Crystal & System & Method & Remark & Thermodynamic threshold (T = 0 K) [eV] \\
\hline
the gas-phase dissociative electron attachment e⁻ + Zr(OEt)2 → Zr(OEt) + OEt⁻ & - & CCSD(T)//ωB97X-D3(BJ) & not checked against measurements; a ground state's spin is unsure & 3.28 \\
the gas-phase dissociative ionization e⁻ + NbCl4(OSiMe3) → NbCl4⁺ + OSiMe3 + 2 e⁻ & - & PBE0-D3(BJ)//ωB97X-D3(BJ) & not checked against measurements & 11.74 \\
the gas-phase dissociative ionization e⁻ + Te(OH)(OtBu) → Te(OH) + OtBu⁺ (rearranged) + 2 e⁻ & - & ωB97M-V//ωB97X-D3(BJ) & not checked against measurements & 8.24 \\
gas-phase dissociative ionization e⁻ + GeMe(NMe2) → GeMe + NMe2⁺ (rearranged) + 2 e⁻ & - & B2GP-PLYP-D3(BJ)//ωB97X-D3(BJ) & not checked against measurements & 9.09 \\
gas-phase dissociative ionization e⁻ + SiMe3(CF3) → SiMe3⁺ + CF3 + 2 e⁻ & - & CCSD(T)//ωB97X-D3(BJ) & not checked against measurements & 10.31 \\
gas-phase electron-impact dissociative ionization e + Mn(CF₃)(CO)₅ → Mn(CO)₅⁺ + CF₃ + 2e & - & ωB97M-V//ωB97X-D3(BJ) & not checked against measurements & 9.76 \\
gas-phase electron-impact dissociative ionization e + GaCl₂(NiPr₂) → GaCl₂⁺ + NiPr₂ + 2e & - & ωB97M-V//ωB97X-D3(BJ) & not checked against measurements & 11.26 \\
gas-phase ion-pair formation e⁻ + Mg(OEt)2 → Mg(OEt)⁻ + OEt⁺ (rearranged) + e⁻ & - & CCSD(T)//ωB97X-D3(BJ) & not checked against measurements & 9.23 \\
gas-phase dissociative electron attachment e⁻ + BCl2(dmp) → BCl2 + dmp⁻ & dmp: 3-dimethylaminopropyl & CCSD(T)//ωB97X-D3(BJ) & not checked against measurements & 5.42 \\
gas-phase dissociative ionization e⁻ + BMe(NMe2) → BMe + NMe2⁺ (rearranged) + 2 e⁻ & - & PBE0-D3(BJ)//ωB97X-D3(BJ) & not checked against measurements & 10.22 \\
the gas-phase dissociative electron attachment e⁻ + MnCp2 → MnCp⁻ + Cp & - & CCSD(T)//ωB97X-D3(BJ) & not checked against measurements; some of this molecule's thresholds have a large triples correction; a ground state's spin is unsure & 2.40 \\
the gas-phase dissociative electron attachment e⁻ + NbF5(OMe2) → NbF4(OMe2)⁻ (as loosely held pieces) + F & - & r2SCAN-D4//ωB97X-D3(BJ) & not checked against measurements & 4.92 \\
the gas-phase dissociative ionization e⁻ + LaCp2Br → LaCpBr⁺ + Cp + 2 e⁻ & - & B2GP-PLYP-D3(BJ)//ωB97X-D3(BJ) & not checked against measurements & 9.79 \\
the gas-phase dissociative electron attachment e⁻ + NbF5(py) → NbF4(py)⁻ + F & py: pyridine & r2SCAN-D4//ωB97X-D3(BJ) & not checked against measurements & 4.30 \\
gas-phase ion-pair formation e⁻ + Zr(NMe2)(OH)2 → Zr(OH)2⁻ + NMe2⁺ (rearranged) + e⁻ & - & B2GP-PLYP-D3(BJ)//ωB97X-D3(BJ) & not checked against measurements & 9.28 \\
gas-phase dissociative ionization e⁻ + Fe(C2Me2)(CO)4 → Fe(CO)4 + MeC≡CMe⁺ + 2 e⁻ & C2Me2: 2-butyne & ωB97M-V//ωB97X-D3(BJ) & not checked against measurements; the double hybrid and the other functionals disagree; a ground state's spin is unsure & 10.21 \\
gas-phase dissociative ionization e⁻ + Y(OH)(OiPr)2 → Y(OH)(OiPr) + OiPr⁺ (rearranged) + 2 e⁻ & - & ωB97M-V//ωB97X-D3(BJ) & not checked against measurements & 10.42 \\
gas-phase dissociative electron attachment e⁻ + RuH(hfac)(CO)2 → Ru(hfac)(CO)2 + H⁻ & hfac: hexafluoroacetylacetonato & B2GP-PLYP-D3(BJ)//ωB97X-D3(BJ) & not checked against measurements & 2.35 \\
gas-phase dissociative ionization e⁻ + Pt(MeCp)HMe2 → Pt(MeCp)HMe⁺ + CH3 + 2 e⁻ & - & r2SCAN-D4//ωB97X-D3(BJ) & not checked against measurements & 8.97 \\
the gas-phase dissociative electron attachment e⁻ + NbCl4(OiPr) → NbCl4 + OiPr⁻ & - & r2SCAN-D4//ωB97X-D3(BJ) & not checked against measurements & 1.76 \\
the gas-phase dissociative electron attachment e⁻ + ScCl3(py) → ScCl3⁻ + pyridine & py: pyridine & PBE0-D3(BJ)//ωB97X-D3(BJ) & not checked against measurements & -0.14 \\
ionizing collision of an electron with a free Nb(SiH₃)F₄ molecule producing Nb(SiH₃)F₃ + F⁺ + 2e & - & CCSD(T)//ωB97X-D3(BJ) & not checked against measurements & 22.60 \\
the gas-phase dissociative electron attachment e⁻ + CrCp(CO)2(NO) → CrCp(CO)(NO)⁻ + CO & - & ωB97M-V//ωB97X-D3(BJ) & not checked against measurements; the double hybrid and the other functionals disagree; spin-contaminated & 0.12 \\
gas-phase dissociative ionization e⁻ + Ni(OH)(dmamp) → Ni(dmamp)⁺ + OH + 2 e⁻ & dmamp: 1-dimethylamino-2-methyl-2-propoxo & ωB97M-V//ωB97X-D3(BJ) & not checked against measurements & 10.51 \\
gas-phase dissociative electron attachment e⁻ + FeCpH(CO) → FeH(CO) + Cp⁻ & - & CCSD(T)//ωB97X-D3(BJ) & not checked against measurements; some of this molecule's thresholds have a large triples correction & 1.73 \\
gas-phase ion-pair formation e⁻ + Si(OMe)3(Me-amd) → Si(OMe)3⁺ + Me-amd⁻ + e⁻ & Me-amd: N,N'-dimethylacetamidinato & B2GP-PLYP-D3(BJ)//ωB97X-D3(BJ) & not checked against measurements & 8.70 \\
gas-phase dissociative ionization e⁻ + Hf(SiH3)(NMe2)3 → Hf(SiH3)(NMe2)2 + NMe2⁺ (rearranged) + 2 e⁻ & - & PBE0-D3(BJ)//ωB97X-D3(BJ) & not checked against measurements & 10.12 \\
gas-phase dissociative ionization e⁻ + Cr(CO)5(NCMe) → Cr(CO)4(NCMe)⁺ + CO + 2 e⁻ & NCMe: acetonitrile & r2SCAN-D4//ωB97X-D3(BJ) & not checked against measurements; the double hybrid and the other functionals disagree; a ground state's spin is unsure & 8.99 \\
gas-phase dissociative ionization e⁻ + Pd(OH)(hfac) → Pd(hfac)⁺ + OH + 2 e⁻ & hfac: hexafluoroacetylacetonato & PBE0-D3(BJ)//ωB97X-D3(BJ) & not checked against measurements & 10.98 \\
the gas-phase dissociative ionization e⁻ + FeCpEt(CO)2 → FeCp(CO)2⁺ + C2H5 + 2 e⁻ & - & B2GP-PLYP-D3(BJ)//ωB97X-D3(BJ) & not checked against measurements & 9.54 \\
gas-phase dissociative electron attachment e⁻ + TiCp(NMe2) → TiCp + NMe2⁻ & - & CCSD(T)//ωB97X-D3(BJ) & not checked against measurements; a ground state's spin is unsure & 3.33 \\
electron-induced gas-phase heterolytic cleavage of SbCl₂(NiPr₂) to SbCl₂⁻ and NiPr₂⁺ with rearrangement of the cation & - & PBE0-D3(BJ)//ωB97X-D3(BJ) & not checked against measurements; a ground state's spin is unsure & 5.16 \\